formula & symmetry & case & functional & result \\
\hline
hexagonal CaZn₂ & No. 194 & Ga incorporated on the Zn sublattice (6-fold site), 1 in 24 & r2SCAN & DOS near E_F (about ±0.4 eV) 0.405 states/eV per atom \\
tetragonal VIr₆Rh & No. 123 & Mn incorporated on the Ir sublattice (next to 8 Ir and 4 Rh), 1 in 24 & HISS & DOS near E_F (about ±0.4 eV) 0.532 states/eV per atom; degree of spin polarisation around E_F 0.55 %; net spin magnetic moment per cell 1.208 μB; maximum local spin moment 4.314 μB \\
BeCu & Pm-3m & Fe substituting for Be, 1 in 16 & PBEsol+SOC & DOS near E_F (about ±0.4 eV) 0.323 states/eV per atom; net spin magnetic moment per cell 1.697 μB; maximum local spin moment 2.072 μB; maximum on-site orbital magnetic moment (absolute value) 0.079 μB \\
Mn2PAs & Pmn21 & neutral P-on-Mn antisite (site 2 of 2), 32-atom cell & BEEF-vdW & DOS near E_F (about ±0.4 eV) 0.607 states/eV per atom; degree of spin polarisation around E_F -37.82 %; net spin magnetic moment per cell 18.02 μB; maximum local spin moment 2.073 μB \\
triclinic In₂HgTe₂ & No. 2 & - & SG4 & DOS near E_F (about ±0.4 eV) 0.363 states/eV per atom \\
orthorhombic SrCu₂O₃ & No. 59 & Ca incorporated on the Sr sublattice, 1 in 8 & r2SCAN & DOS near E_F (about ±0.4 eV) 0.298 states/eV per atom \\
Ru7Rh & P-6m2 & Mn substituting for Ru (site 4 of 4), 3.57% Mn & r2SCAN & DOS near E_F (about ±0.4 eV) 0.850 states/eV per atom; degree of spin polarisation around E_F 1.77 %; net spin magnetic moment per cell 1.655 μB; maximum local spin moment 3.265 μB \\
tetragonal Fe₄CoNi₁₁ & No. 123 & Pd incorporated on the Ni sublattice (site 1 of 4), 9.09% Pd & r2SCAN & DOS near E_F (about ±0.4 eV) 0.591 states/eV per atom; degree of spin polarisation around E_F -51.64 %; net spin magnetic moment per cell 21.91 μB; maximum local spin moment 3.276 μB \\